Calculated properties

Substitutional Pd on the Ag site at the (111) intrinsic stacking fault in Ag (#225) was studied in PBEsol on rescaled r2SCAN geometries (VASP) (remark: not checked against measurements), where its segregation energy (on the site nearest the fault plane, negative if bound) equals 0.029 eV and its segregation energy (on the lowest site near the fault, negative if bound) equals 0.000 eV.
Al replacing Re at the I_2 fault, (0001) plane, in Re (#194) was studied in RPBE on r2SCAN geometries (remark: not checked against measurements; the reference site may not be converged), where its segregation energy (on the site nearest the fault plane, negative if bound) equals 0.040 eV and its segregation energy (on the lowest site near the fault, negative if bound) equals -0.057 eV.
Within BEEF-vdW on rescaled rev-vdW-DF2 geometries, a single C-for-Si substitution 0.4 Å under the terminating Sc plane of ScSi(010) (axes c < a < b) (remark: the same calculation in rev-vdW-DF2 missed its lab check on pure metals; reference state: run without spin, though it may be magnetic) is found to have a segregation energy (from the like site 5.4 Å deep, negative if this site is favored) of -0.05 eV.
Si on N's site at the I1 stacking fault on (0001) in InN (P63mc) (charge -1) was studied in PBEsol on r2SCAN geometries (remark: not checked against measurements), where its segregation energy (on the site nearest the fault plane, negative if bound, from the side of the polar fault on which the guest's energy is lower) equals -0.071 eV.
Substitutional Y on the Ru site at the (111) intrinsic stacking fault in Ru (#225) was studied in RPBE on rescaled r2SCAN geometries (VASP) (remark: not checked against measurements), where its segregation energy (on the site nearest the fault plane, negative if bound) equals 0.830 eV and its segregation energy (on the lowest site near the fault, negative if bound) equals -0.104 eV.
Y replacing Hf at the I_2 fault, (0001) plane, in Hf (#194) was studied in PBEsol on r2SCAN geometries (remark: not checked against measurements), where its segregation energy (on the site nearest the fault plane, negative if bound) equals 0.041 eV.
Within PBEsol on r2SCAN geometries, hydrogen interstitial at an intrinsic-type stacking fault with (111) fault plane in CdTe (#216) (charge state +1) (remark: not checked against measurements) is found to have a segregation energy (on the lowest site in the fault, negative if bound, from the side of the polar fault on which the guest's energy is lower) of -0.023 eV.
Within r²SCAN, Ru substituting for Ti at the (001) stacking fault in TiSi2 (#70) (fault vector 1/4[110], cell axes ordered b < a < c) (remark: not checked against measurements) is found to have a segregation energy (on the site nearest the fault plane, negative if bound) of -0.146 eV.
Within r2SCAN (VASP), zinc at a substitutional gallium site at the extrinsic stacking fault on the (111) plane in GaAs (#216) (charge state -1) (remark: not checked against measurements; uncertain by about 0.005 eV from the potential step across the fault) is found to have a segregation energy (on the site nearest the fault plane, negative if bound, from the side of the polar fault on which the guest's energy is lower) of 0.015 eV and a segregation energy (on the lowest site near the fault, negative if bound, from the side of the polar fault on which the guest's energy is lower) of 0.005 eV.
Within PBEsol on rescaled r2SCAN geometries (VASP), the Cu interstitial at the (6,2) double Shockley stacking fault on the (0001) plane in SiC (#186) (4H polytype, Zhdanov stacking sequence running towards the silicon face, in the +1 charge state) (remark: not checked against measurements; uncertain by about 0.01 eV from the potential step across the fault) is found to have a segregation energy (on the lowest site in or beside the fault, negative if bound, from the side of the polar fault on which the guest's energy is lower) of 0.006 eV.
Within r²SCAN, Te on As's site at the antiphase boundary on (110) in AlAs (F-43m) (after sliding sideways from the ideal structure, charge +1) (remark: not checked against measurements; the reference site may not be converged) is found to have a segregation energy (on the site nearest the fault plane, negative if bound) of 0.134 eV and a segregation energy (on the lowest site near the fault, negative if bound) of -0.001 eV.
Zirconium on a tungsten site at a coherent twin boundary (CTB) on (112) in W (#229) was studied in RPBE on r2SCAN geometries (remark: not checked against measurements), where its segregation energy (on the site nearest the fault plane, negative if bound) equals -0.079 eV.
Ga on Ge's site at the intrinsic stacking fault on (111) in Ge (Fd-3m) (charge -1) was studied in r2SCAN (VASP) (remark: not checked against measurements), where its segregation energy (on the site nearest the fault plane, negative if bound) equals 0.022 eV and its segregation energy (on the lowest site near the fault, negative if bound) equals 0.007 eV.
Si substituting for In at the (110) antiphase boundary in InP (#216) (after shear displacement parallel to the boundary plane, starting from the ideal structure, defect charge q = +1) was studied in r²SCAN (remark: not checked against measurements; the reference site may not be converged), where its segregation energy (on the site nearest the fault plane, negative if bound) equals -0.143 eV.
Within RPBE on r2SCAN geometries, gallium on a copper site at a coherent twin boundary (CTB) on (111) in Cu (#225) (remark: not checked against measurements) is found to have a segregation energy (on the site nearest the fault plane, negative if bound) of -0.035 eV.
Ni-terminated δ-Ni2Si(100) with Ti substituted for one first-layer Ni atom (b < a < c setting) was studied in BEEF-vdW on rescaled rev-vdW-DF2 geometries (remark: the same calculation in rev-vdW-DF2 missed its lab check on pure metals), where its segregation energy (from the like site 4.4 Å deep, negative if this site is favored) equals -0.04 eV.
Within RPBE on rescaled rev-vdW-DF2 geometries, Si-terminated MnP-type RhSi(011) with one Si atom replaced by I at a depth of 2.6 Å (b < a < c setting) (remark: the same calculation in rev-vdW-DF2 missed its lab check on pure metals; reference state: a whole plane shifted sideways, so it may depend on the slab's size) is found to have a segregation energy (from the like site 4.2 Å deep, negative if this site is favored) of 0.49 eV.
Nb substituting for Al at the unstable stacking fault for [001] slip on the (110) plane of RuAl (#221) was studied in PBEsol on r2SCAN geometries (remark: not checked against measurements; the reference site may not be converged; the straight path's top, though a path that relaxes sideways is lower), where its segregation energy (on the site nearest the fault plane, negative if bound) equals 0.677 eV and its segregation energy (on the lowest site near the fault, negative if bound) equals -0.001 eV.
Ti on Al's site at the antiphase boundary on (112) in NiAl (Pm-3m) (with a shift of 1/2[11-1]) was studied in r²SCAN (remark: not checked against measurements), where its segregation energy (on the site nearest the fault plane, negative if bound) equals -0.201 eV.
Within PBEsol on rescaled r2SCAN geometries (VASP), the P vacancy at the (111) coherent twin boundary in GaP (#216) (ortho-twin, in the +1 charge state) (remark: not checked against measurements; uncertain by about 0.005 eV from the potential step across the fault) is found to have a segregation energy (on the site nearest the fault plane, negative if bound, from the side of the polar fault on which the guest's energy is lower) of -0.018 eV and a segregation energy (on the lowest site near the fault, negative if bound, from the side of the polar fault on which the guest's energy is lower) of -0.047 eV.
Helium interstitial at the I_1 intrinsic stacking fault on the (0001) plane in AlN (#186) (charge state 0) was studied in r²SCAN (remark: not checked against measurements), where its segregation energy (on the lowest site in the fault, negative if bound) equals 0.323 eV and its segregation energy (on the lowest site near the fault, negative if bound) equals -0.005 eV.
Sulfur on a tellurium site at a coherent twin boundary (CTB) on (111) in ZnTe (#216) (ortho-twin, in the 0 charge state) was studied in PBEsol on r2SCAN geometries (remark: not checked against measurements), where its segregation energy (on the site nearest the fault plane, negative if bound) equals 0.008 eV and its segregation energy (on the lowest site near the fault, negative if bound) equals 0.001 eV.
Within PBEsol on rescaled r2SCAN geometries (VASP), Se on P's site at the intrinsic stacking fault on (111) in AlP (F-43m) (charge +1) (remark: not checked against measurements; uncertain by about 0.005 eV from the potential step across the fault) is found to have a segregation energy (on the site nearest the fault plane, negative if bound, from the side of the polar fault on which the guest's energy is lower) of 0.045 eV and a segregation energy (on the lowest site near the fault, negative if bound, from the side of the polar fault on which the guest's energy is lower) of -0.003 eV.
Al in place of one Zr atom 4.3 Å below the Si-terminated ZrSi2(021) surface (axes c < a < b) was studied in RPBE on rescaled rev-vdW-DF2 geometries (remark: the same calculation in rev-vdW-DF2 missed its lab check on pure metals; reference state: metastable, as a structure with a displaced host atom lies lower), where its segregation energy (from the like site 4.6 Å deep, negative if this site is favored) equals 0.10 eV.